Simulation summary

* β-trisilicon tetranitride (P63/m), Cd_Si defect, q = -2: DFT-HSE06 (remark: its small supercell probably lowers the symmetry) smallest eigenvalue of the on-site force-constant matrix of Cd 14.8 eV/Å², middle eigenvalue of the on-site force-constant matrix of Cd 17.5 eV/Å², largest eigenvalue of the on-site force-constant matrix of Cd 22.2 eV/Å²